formula & space group & case & experimental value & functional & remark & result \\
\hline
BaNiAs & P-6m2 & - & - & HSE06 & - & elastic Debye temperature 236.8 K \\
Cs2La2ZnCdTe6 & Amm2 & - & - & ωB97X & - & computed smallest direct gap 6.764 eV \\
SrTiO3 & P21/m & - & SrTiO3 (perovskite): band gap = 3.2 eV (approximate value) & PBE0 & - & computed band gap 6.54 eV \\
In2AlGaSe4 & P1 & - & - & r2SCAN & without LO-TO splitting & top optical phonon 376 cm-1 \\
Y4Sc2C3 & C2/m & - & - & LDA & - & volume 20.0 Å³/atom \\
Cs4SeS5 & Cm & - & - & r2SCAN & - & hole mass (harmonic mean over directions) 3.474 m_e \\
Li4Cl3Br & Pm-3m & +1.2% (001) biaxial strain & - & WC & - & volume 17.6 Å³/atom \\
CsBeAs & P-6m2 & - & - & vdW-DF3-opt1 & - & volume 25.6 Å³/atom \\
Ba4SrTe5 & R-3m & +3.6% uniaxial strain along [0001], other dimensions held & - & rev-vdW-DF2 & - & energy relative to the unstrained cell 8.573 meV/atom; uniaxial stress, positive in tension 1.792 GPa \\
SrLaLiSSe2 & Cmcm & - & - & r2SCAN & - & mean electronic relative permittivity 5.439; long-wavelength refractive index (mean over directions) 2.332 \\
ZrZnSb2 & Amm2 & - & - & PET-OMat-S (machine-learned potential) & without LO-TO splitting & top optical phonon 196 cm-1 \\
Mo2Si & I4/mcm & +5.4% [100]/[001] shear strain & - & PET-OMAD-S (machine-learned potential) & - & lowest optical phonon at the zone centre (negative if imaginary) 159.8 cm⁻¹ \\